We ran ωB97M-V//ωB97X-D3(BJ) on gaseous SiCl(PH3) (name: chloro(phosphine)silicon) (remark: not checked against measurements; a ground state's spin is unsure) and found that its adiabatic electron affinity is 0.83 eV.
When gaseous BH3(OMe2) (name: (dimethyl ether)trihydridoboron) is calculated with ωB97M-V//ωB97X-D3(BJ) (remark: not checked against measurements; the ion is at best metastable; a dipole-bound anion wouldn't show in this basis), the adiabatic electron affinity (the anion is in loosely held pieces) is -0.53 eV.